{"compound": "rhombohedral lutetium chloride (LuCl3)", "space_group": "#148", "method": "HSE06+D3", "calculated direct gap Eg^dir [eV]": 6.56, "density [g cm⁻³]": 4.18, "energy relative to competing phases [meV per atom]": -1164, "measured": "LuCl3 (monoclinic, C2/m): density 3.98 g/cm³ (298 K, X-ray density)"}
{"compound": "hexagonal MoNiP2", "space_group": "#194", "method": "r2SCAN", "average interband ε2 from 800 to 2500 nm": 25.6, "average 700–1350 nm optical absorption per particle volume for a small spherical nanoparticle in water [μm² per μm³]": 5.0, "average 400–700 nm optical absorption per particle volume for a small spherical nanoparticle in water [μm² per μm³]": 10.7}